DFT results

Q: What does PET-OMat-S (machine-learned potential) give for tetragonal Ta$_{5}$Cr (space group P4/mmm)?
A: The atomic volume is 17.2 A^3/atom.

Task: estimate the DFT (PBEsol) result for rhombohedral LuScSe$_{2}$ (space group R3m).
Answer: product of resistivity and electron mean free path in the ab plane 35.72 10⁻¹⁶ Ω m², ρ$_{0}$ × λ (∥ c) 47.60 10⁻¹⁶ Ω m², Poisson's ratio ν$_{H}$ in the Hill approximation 0.262, longitudinal sound velocity v$_{l}$ (polycrystalline) 4.574 km/s, shear sound speed (polycrystalline) 2.598 km/s and Debye temperature from elastic wave velocities 313.4 K